cubic boron nitride; r2SCAN; electron-phonon contribution to the band gap temperature coefficient at 300 K (fixed lattice) -0.12 meV/K; explicit (electron-phonon) part of the zero-point shift of Eg -420 meV; phonon-induced band gap shift at 300 K (fixed lattice, including zero-point motion) -431 meV
hexagonal Al4SiC4 (space group P6_3mc); r2SCAN; electron-phonon contribution to the band gap temperature coefficient at 300 K (fixed lattice) -0.33 meV/K; explicit (electron-phonon) part of the zero-point shift of Eg -225 meV; phonon-induced band gap shift at 300 K (fixed lattice, including zero-point motion) -276 meV
pyroxene-type GaBiO3; r2SCAN; electron-phonon contribution to the band gap temperature coefficient at 300 K (fixed lattice) -0.54 meV/K; explicit (electron-phonon) part of the zero-point shift of Eg -297 meV; phonon-induced band gap shift at 300 K (fixed lattice, including zero-point motion) -387 meV
monoclinic CuBSeS (space group Cc); r2SCAN; electron-phonon contribution to the band gap temperature coefficient at 300 K (fixed lattice) -0.13 meV/K; explicit (electron-phonon) part of the zero-point shift of Eg -77 meV; phonon-induced band gap shift at 300 K (fixed lattice, including zero-point motion) -94 meV
orthorhombic barium germanate; r2SCAN; slope of Eg(T) at T = 300 K -1.57 meV/K; zero-point renormalisation (ZPR) of Eg -581 meV; band-gap renormalisation ΔEg at T = 300 K -892 meV; ΔEg (0 K → 300 K) -311 meV; average ion-clamped dielectric constant 3.10
Ruddlesden-Popper Ba2SnO4 (space group I4/mmm); r2SCAN; dE_g/dT due to thermal expansion at 300 K -0.28 meV/K; ΔEg from zero-point lattice expansion -52 meV; band gap shift at 300 K due to zero-point and thermal lattice expansion -110 meV
Ca2TiO4 (space group Pnma); r2SCAN; dE_g/dT due to thermal expansion at 300 K -0.07 meV/K; ΔEg from zero-point lattice expansion -17 meV; band gap shift at 300 K due to zero-point and thermal lattice expansion -29 meV
monoclinic hafnium trisulfide (HfS3) (space group P2_1/m); r2SCAN; electron-phonon contribution to the band gap temperature coefficient at 300 K (fixed lattice) -0.21 meV/K; explicit (electron-phonon) part of the zero-point shift of Eg -66 meV; phonon-induced band gap shift at 300 K (fixed lattice, including zero-point motion) -104 meV
triclinic ordered Ga1.5Al0.5O3 (space group P-1); r2SCAN; electron-phonon contribution to the band gap temperature coefficient at 300 K (fixed lattice) -0.62 meV/K; explicit (electron-phonon) part of the zero-point shift of Eg -517 meV; phonon-induced band gap shift at 300 K (fixed lattice, including zero-point motion) -611 meV
wurtzite magnesium selenide (space group P6_3mc); r2SCAN; dE_g/dT due to thermal expansion at 300 K -0.16 meV/K; ΔEg from zero-point lattice expansion -35 meV; band gap shift at 300 K due to zero-point and thermal lattice expansion -62 meV
Cu2CdSiTe2Se2 (space group Fmm2); r2SCAN; dE_g/dT due to thermal expansion at 300 K -0.06 meV/K; ΔEg from zero-point lattice expansion -12 meV; band gap shift at 300 K due to zero-point and thermal lattice expansion -21 meV
orthorhombic lanthanum rhodate; r2SCAN; slope of Eg(T) at T = 300 K -0.27 meV/K; zero-point renormalisation (ZPR) of Eg -159 meV; band-gap renormalisation ΔEg at T = 300 K -201 meV; ΔEg (0 K → 300 K) -42 meV; average ion-clamped dielectric constant 9.70
SiC (space group P3m1); r2SCAN; dE_g/dT due to thermal expansion at 300 K 0.00 meV/K; ΔEg from zero-point lattice expansion 0.00 meV; band gap shift at 300 K due to zero-point and thermal lattice expansion -1 meV
CaIn2P2 (space group P63/mmc); r2SCAN; electron-phonon contribution to the band gap temperature coefficient at 300 K (fixed lattice) -0.17 meV/K; explicit (electron-phonon) part of the zero-point shift of Eg -47 meV; phonon-induced band gap shift at 300 K (fixed lattice, including zero-point motion) -80 meV
chalcopyrite CdSiSb2; r2SCAN; slope of Eg(T) at T = 300 K -0.40 meV/K; zero-point renormalisation (ZPR) of Eg -52 meV; band-gap renormalisation ΔEg at T = 300 K -139 meV; ΔEg (0 K → 300 K) -87 meV; average ion-clamped dielectric constant 14.60
rhombohedral ordered Ga0.5Al0.5Sb (space group R3m); r2SCAN; electron-phonon contribution to the band gap temperature coefficient at 300 K (fixed lattice) -0.26 meV/K; explicit (electron-phonon) part of the zero-point shift of Eg -29 meV; phonon-induced band gap shift at 300 K (fixed lattice, including zero-point motion) -89 meV
CuAu-ordered GaSb0.5As0.5; r2SCAN; slope of Eg(T) at T = 300 K -0.30 meV/K; zero-point renormalisation (ZPR) of Eg -42 meV; band-gap renormalisation ΔEg at T = 300 K -105 meV; ΔEg (0 K → 300 K) -63 meV; average ion-clamped dielectric constant 14.20
rhombohedral BaTiO3 (space group R3m); r2SCAN; electron-phonon contribution to the band gap temperature coefficient at 300 K (fixed lattice) -0.51 meV/K; explicit (electron-phonon) part of the zero-point shift of Eg -462 meV; phonon-induced band gap shift at 300 K (fixed lattice, including zero-point motion) -545 meV
Hf3ZrO8 (space group P1); r2SCAN; electron-phonon contribution to the band gap temperature coefficient at 300 K (fixed lattice) -0.66 meV/K; explicit (electron-phonon) part of the zero-point shift of Eg -510 meV; phonon-induced band gap shift at 300 K (fixed lattice, including zero-point motion) -611 meV
Ga3AlSb4 (space group P-43m); r2SCAN; electron-phonon contribution to the band gap temperature coefficient at 300 K (fixed lattice) -0.27 meV/K; explicit (electron-phonon) part of the zero-point shift of Eg -29 meV; phonon-induced band gap shift at 300 K (fixed lattice, including zero-point motion) -92 meV
monoclinic MgBa2B2S6 (space group C2/m); r2SCAN; dE_g/dT due to thermal expansion at 300 K 0.08 meV/K; ΔEg from zero-point lattice expansion 10 meV; band gap shift at 300 K due to zero-point and thermal lattice expansion 33 meV
orthorhombic SnSr2S4 (space group Ama2); r2SCAN; dE_g/dT due to thermal expansion at 300 K -0.09 meV/K; ΔEg from zero-point lattice expansion -8 meV; band gap shift at 300 K due to zero-point and thermal lattice expansion -29 meV
hexagonal lithium niobite (LiNbO2) (space group P6_3/mmc); r2SCAN; electron-phonon contribution to the band gap temperature coefficient at 300 K (fixed lattice) -0.47 meV/K; explicit (electron-phonon) part of the zero-point shift of Eg -259 meV; phonon-induced band gap shift at 300 K (fixed lattice, including zero-point motion) -333 meV
wurtzite-stannite MgCu2SiS4; r2SCAN; slope of Eg(T) at T = 300 K -0.51 meV/K; zero-point renormalisation (ZPR) of Eg -154 meV; band-gap renormalisation ΔEg at T = 300 K -240 meV; ΔEg (0 K → 300 K) -86 meV; average ion-clamped dielectric constant 6.00
rhombohedral ZrSrN2 (space group R-3m); r2SCAN; dE_g/dT due to thermal expansion at 300 K 0.05 meV/K; ΔEg from zero-point lattice expansion 9 meV; band gap shift at 300 K due to zero-point and thermal lattice expansion 20 meV
MgZn3S4 (space group I-42m); r2SCAN; electron-phonon contribution to the band gap temperature coefficient at 300 K (fixed lattice) -0.51 meV/K; explicit (electron-phonon) part of the zero-point shift of Eg -127 meV; phonon-induced band gap shift at 300 K (fixed lattice, including zero-point motion) -226 meV
rhombohedral ordered CaSe0.5S0.5 (space group R-3m); r2SCAN; slope of Eg(T) at T = 300 K -0.24 meV/K; zero-point renormalisation (ZPR) of Eg -119 meV; band-gap renormalisation ΔEg at T = 300 K -155 meV; ΔEg (0 K → 300 K) -36 meV; average ion-clamped dielectric constant 4.80
cubic magnesium peroxide (MgO2) (space group Pa-3); r2SCAN (remark: The zero-point shift is larger than 1.5 eV, far beyond any that we have tested, so it's doubtful); electron-phonon contribution to the band gap temperature coefficient at 300 K (fixed lattice) -1.17 meV/K; explicit (electron-phonon) part of the zero-point shift of Eg -1925 meV; phonon-induced band gap shift at 300 K (fixed lattice, including zero-point motion) -2053 meV
orthorhombic ordered CdTe0.75Se0.25 (space group Pmm2); r2SCAN; slope of Eg(T) at T = 300 K -0.30 meV/K; zero-point renormalisation (ZPR) of Eg -44 meV; band-gap renormalisation ΔEg at T = 300 K -113 meV; ΔEg (0 K → 300 K) -69 meV; average ion-clamped dielectric constant 7.30
orthorhombic silver indium sulfide; r2SCAN; electron-phonon contribution to the band gap temperature coefficient at 300 K (fixed lattice) -0.15 meV/K; explicit (electron-phonon) part of the zero-point shift of Eg -72 meV; phonon-induced band gap shift at 300 K (fixed lattice, including zero-point motion) -91 meV
cubic RhSbSe (space group P2_13); r2SCAN; electron-phonon contribution to the band gap temperature coefficient at 300 K (fixed lattice) -0.32 meV/K; explicit (electron-phonon) part of the zero-point shift of Eg -49 meV; phonon-induced band gap shift at 300 K (fixed lattice, including zero-point motion) -116 meV
orthorhombic MgSiN2 (space group Pna21); r2SCAN; dE_g/dT due to thermal expansion at 300 K -0.11 meV/K; ΔEg from zero-point lattice expansion -84 meV; band gap shift at 300 K due to zero-point and thermal lattice expansion -98 meV